DFT results

gas-phase reaction Sr(OEt)2 → Sr(OEt) + OEt; ωB97M(2)//PBE0-D3(BJ) (remark: not checked against measurements); bond dissociation enthalpy at 298 K 371.0 kJ/mol